formula  case  theory  remark  result
tetragonal P42/nmc phase of ZrO$_2$ with Si on 6.25% of the cation sublattice and charge-uncompensated vacancies on 1.56% of the O sublattice  zero stress, one Zr$_{30}$Si$_2$O$_{63}$ special quasirandom structure (SQS)  HSE06 on r2SCAN+rVV10 geometries  not checked against measurements  computed VBM–CBM gap (counting any defect levels) 2.12 eV
wurtzite-type GaN with indium substituted on 8.33% of the cation sites  zero stress, one Ga$_{44}$In$_4$N$_{48}$ special quasirandom structure (SQS)  r2SCAN  the same calculation in HSE06 missed its lab check  computed VBM–CBM gap (counting any defect levels) 2.05 eV
wurtzite AlN with 4.17% Mg and 4.17% Zr on the cation sublattice  zero stress, single Al$_{44}$Mg$_2$Zr$_2$N$_{48}$ SQS, lowest-energy unconstrained switching path found, 48 f.u. reversed  HSE06 on r2SCAN+rVV10 geometries  -  computed VBM–CBM gap (at the transition state) 4.65 eV
5-layer stack of WSe2 in AbA BcB CaC BcB CbC stacking  atomic planes listed from the bottom, A/B/C for anions and a/b/c for cations  HSE06 on r2SCAN+rVV10 geometries  not checked against measurements  computed VBM–CBM gap 1.64 eV
perovskite phase of SrTiO$_3$  P1 structure, (110) film constrained to the SrMoO$_3$ lattice  HSE06 on r2SCAN+rVV10 geometries  not checked against measurements; its symmetry isn't settled  computed VBM–CBM gap 3.65 eV
wurtzite AlN with 8.33% Zn and 8.33% Si on the cation sublattice  (0001) film, equibiaxial strain 0%, one SQS realization (Al$_{40}$Zn$_4$Si$_4$N$_{48}$), lowest unconstrained path found for polarization switching in 48 f.u.  HSE06 on r2SCAN+rVV10 geometries  -  computed VBM–CBM gap (at the transition state) 4.40 eV
180° ferroelectric domain wall lying in the (10$\bar{1}$0) plane of wurtzite ZnO  zigzag 180° wall with IDB* atomic structure, +1% biaxial strain ⊥ P$_s$  HSE06 on r2SCAN+rVV10 geometries  not checked against measurements; small changes of the gap are unreliable  computed VBM–CBM gap (of a single domain, on the supercell's k-mesh) 2.52 eV; computed VBM–CBM gap (with the walls, on the supercell's k-mesh) 2.52 eV; ΔE$_{VBM}$ relative to a single domain 0.02 eV; change in conduction band minimum from the single-domain value 0.02 eV
tetragonal (P42/nmc) HfO2 with Nb on 6.25% of the cation sites and N on 3.12% of the anion sites  stress-free, one quasi-random Hf30Nb2O62N2 cell  r2SCAN+rVV10  not checked against measurements  computed VBM–CBM gap (counting any defect levels) 3.85 eV
ZrO$_2$ in the tetragonal P42/nmc structure with Sb replacing 18.8% of the cations, charge-balanced by vacancies on 4.69% of the O sites  zero stress, one Zr$_{26}$Sb$_6$O$_{61}$ special quasirandom structure (SQS)  HSE06  not checked against measurements; the tetragonal cell is distorted, and is tetragonal only on average  computed VBM–CBM gap (counting any defect levels) 4.07 eV
HfO$_2$ in the tetragonal P42/nmc structure with Er replacing 6.25% of the cations, charge-balanced by vacancies on 1.56% of the O sites  polar-phase (111) in-plane lattice, ε$_∥$ = +2%, this phase in its lowest-energy epitaxial orientation, single quasirandom Hf$_{30}$Er$_2$O$_{63}$ supercell  HSE06 on r2SCAN+rVV10 geometries  not checked against measurements; the tetragonal cell is distorted, and is tetragonal only on average; 4f levels left out  computed VBM–CBM gap (counting any defect levels) 5.94 eV
Sr:HfO$_2$ in the antipolar Pbca phase, 3.12 cation% Sr, with compensating V_O on 1.56% of O sites  polar-phase (111) in-plane lattice, ε$_∥$ = 0%, this phase in its lowest-energy epitaxial orientation, single quasirandom Hf$_{31}$SrO$_{63}$ supercell  r2SCAN+rVV10  not checked against measurements  computed VBM–CBM gap (counting any defect levels) 4.75 eV
monoclinic (P21/c) HfO2 with Ti on 6.25% of the cation sites  clamped to the polar phase's (111) plane at -3% biaxial strain, in its own lowest orientation, one quasi-random Hf30Ti2O64 cell  HSE06 on r2SCAN+rVV10 geometries  not checked against measurements; the monoclinic phase is strongly distorted  computed VBM–CBM gap (counting any defect levels) 5.00 eV
wurtzite AlN with Zn on 16.7% of the cation sites and Zr on 16.7% of the cation sites  (0001) film at 0% biaxial strain, one quasi-random Al32Zn8Zr8N48 cell  LDA  the same calculation in HSE06 missed its lab check  computed VBM–CBM gap (counting any defect levels) 1.78 eV
Ruddlesden-Popper-type Sr$_5$Ti$_4$O$_{13}$  (001) film at -1% biaxial strain, space group Ccce  DD-PBE0 on r2SCAN+rVV10 geometries  not checked against measurements  computed VBM–CBM gap 3.47 eV
t-HfO$_2$ (space group P42/nmc) with 3.12% Ca on cation sites, 1.56% compensating V_O and 1.56% uncompensated V_O, each per O site  zero stress, one Hf$_{31}$CaO$_{62}$ special quasirandom structure (SQS)  HSE06 on r2SCAN+rVV10 geometries  not checked against measurements; the tetragonal cell is distorted, and is tetragonal only on average  computed VBM–CBM gap (counting any defect levels) 2.38 eV
anatase TiO2 with 1 Mg for Ti and 2 interstitial H in 8 formula units  lowest arrangement found, stress-free, space group P1  DD-PBE0 on r2SCAN+rVV10 geometries  not checked against measurements  computed VBM–CBM gap 3.56 eV
polar orthorhombic ZrO$_2$ (space group Pca2_1) with 3.12% of the cations replaced by Nb and 1.56% of the anions replaced by N  zero stress, one Zr$_{31}$NbO$_{63}$N special quasirandom structure (SQS)  r2SCAN+rVV10  not checked against measurements  computed VBM–CBM gap (counting any defect levels) 3.60 eV
Hf$_{0.5}$Zr$_{0.5}$O$_2$:Sm (Pca2₁, 6.25% cation-site substitution, 1.56% of O sites vacant for charge balance)  zero stress, one Hf$_{15}$Zr$_{15}$Sm$_2$O$_{63}$ special quasirandom structure (SQS)  HSE06  not checked against measurements; 4f levels left out  computed VBM–CBM gap (counting any defect levels) 4.94 eV
rock salt GaN with Si on 12.5% of the cation sites and compensating vacancies on 4.17% of the cation sites  stress-free, one quasi-random Ga40Si6N48 cell  r2SCAN  the same calculation in HSE06 missed its lab check  computed VBM–CBM gap (counting any defect levels) 1.40 eV
antipolar Hf$_{0.5}$Zr$_{0.5}$O$_2$, orthorhombic, SG 61 (Pbca)  polar-phase (111) in-plane lattice, ε$_∥$ = -3%, this phase in its lowest-energy epitaxial orientation, single quasirandom Hf$_{16}$Zr$_{16}$O$_{64}$ supercell  HSE06 on r2SCAN+rVV10 geometries  not checked against measurements  computed VBM–CBM gap 5.70 eV
5-layer stack of BN in Ab Bc Ab Ba Cb stacking  atomic planes listed from the bottom, A/B/C for anions and a/b/c for cations  HSE06 on r2SCAN+rVV10 geometries  not checked against measurements  computed VBM–CBM gap 5.49 eV
wurtzite GaN with B on 25% of the cation sites  stress-free, one quasi-random Ga36B12N48 cell  LDA  the same calculation in HSE06 missed its lab check  computed VBM–CBM gap (counting any defect levels) 2.76 eV
wurtzite-type Al$_{0.75}$Sc$_{0.25}$N with boron substituted on 8.33% of the cation sites  (0001)-oriented film at +1% epitaxial strain, biaxial, one Al$_{32}$Sc$_{12}$B$_4$N$_{48}$ special quasirandom structure, uniform switching through the hexagonal layered (h-BN-type) phase  HSE06 on r2SCAN+rVV10 geometries  -  computed VBM–CBM gap (at the transition state) 2.91 eV
vacancy-compensated Pbcn-HfO$_2$ containing 3.12 at.% Gd and 3.12 at.% Sc on a cation basis with 1.56% of its O sites empty  zero stress, one Hf$_{30}$GdScO$_{63}$ special quasirandom structure (SQS)  HSE06 on r2SCAN+rVV10 geometries  not checked against measurements; 4f levels left out  computed VBM–CBM gap (counting any defect levels) 5.08 eV
rock salt-type GaN:Mg,Hf (8.33% Mg, 8.33% Hf, relative to all cations)  zero stress, one Ga$_{40}$Mg$_4$Hf$_4$N$_{48}$ special quasirandom structure (SQS)  LDA  the same calculation in HSE06 missed its lab check  computed VBM–CBM gap (counting any defect levels) 1.16 eV
polar orthorhombic (Pca21) Hf0.5Zr0.5O2 with Ca on 3.12% of the cation sites and compensating vacancies on 1.56% of the O sites  (001) film at +3% biaxial strain, one quasi-random Zr16Hf15CaO63 cell, uniform polarization reversal with oxygen crossing the cation planes, through Pbcm  HSE06 on r2SCAN+rVV10 geometries  -  computed VBM–CBM gap (at the transition state) 4.44 eV
Pca2₁ Hf$_{0.5}$Zr$_{0.5}$O$_2$ with 3.12% Ge on the cation sites  zero stress, one Zr$_{16}$Hf$_{15}$GeO$_{64}$ special quasirandom structure (SQS)  HSE06 on r2SCAN+rVV10 geometries  not checked against measurements  computed VBM–CBM gap (counting any defect levels) 5.54 eV
non-polar orthorhombic (Pbcn) ZrO2 with Sc on 6.25% of the cation sites and Ta on 6.25% of the cation sites  stress-free, one quasi-random Zr28Sc2Ta2O64 cell  r2SCAN  not checked against measurements  computed VBM–CBM gap (counting any defect levels) 4.69 eV
zinc blende AlN doped with 8.33% In on the cation sites  zero stress, one Al$_{44}$In$_4$N$_{48}$ special quasirandom structure (SQS)  HSE06 on r2SCAN+rVV10 geometries  this method missed its lab check  computed VBM–CBM gap (counting any defect levels) 4.30 eV
polar orthorhombic (Pca21) ZrO2 with Al on 6.25% of the cation sites and compensating vacancies on 1.56% of the O sites  (111) film at 0% biaxial strain, one quasi-random Zr30Al2O63 cell  PBEsol  not checked against measurements  computed VBM–CBM gap (counting any defect levels) 3.59 eV
nitrogen-doped, oxygen-deficient rutile TiO$_2$ (2 N_O and 1 O vacancy per 16-formula-unit supercell)  most stable configuration found, cell and ions fully relaxed, Cm symmetry  HSE06 on r2SCAN+rVV10 geometries  not checked against measurements  computed VBM–CBM gap 3.21 eV
rutile TiO2 with 1 Zr for Ti in 8 formula units  (110) film clamped to the lattice of RuO2, space group P1  HSE06 on r2SCAN+rVV10 geometries  not checked against measurements; functionals give different space groups; for one orientation of the dopants  computed VBM–CBM gap 3.56 eV